DFT results

1. the reaction SiI3OCH3* → SiI2OCH3* + I* on Si-terminated ZrSi2(021) (axes c < a < b): rev-vdW-DF2 Si-I bond length in the transition state (breaking bond) 2.76 angstrom, modulus of the imaginary harmonic frequency of the transition structure on a rigid slab 23 1/cm, q_Bader(ads) at the TS -0.35 e, E_ZPE(TS) − E_ZPE(IS) -0.02 eV
2. dissociation of SiClI2* into SiClI* and I* on the Si-terminated HfSi(210) surface (lattice parameters b < c < a): rev-vdW-DF2 Si-I bond length in the transition state (breaking bond) 3.26 angstrom, modulus of the imaginary harmonic frequency of the transition structure on a rigid slab 64 1/cm, q_Bader(ads) at the TS -0.82 e, E_ZPE(TS) − E_ZPE(IS) -0.01 eV
3. SiH2I2* → SiH2I* + I* over Si-terminated tetragonal WSi2(112) in the presence of 4.8 CH3 per nm², 1.24 nm² cell: rev-vdW-DF2 (remark: the barrier may be too high, as the path starts above the reactants' lowest state; the surface itself rearranges; the layer rearranges into a higher form than its reference, and a lower one may exist) Si-I bond length in the transition state (breaking bond) 2.63 angstrom, modulus of the imaginary harmonic frequency of the transition structure on a rigid slab 68 1/cm, q_Bader(ads) at the TS -0.24 e, E_ZPE(TS) − E_ZPE(IS) -0.03 eV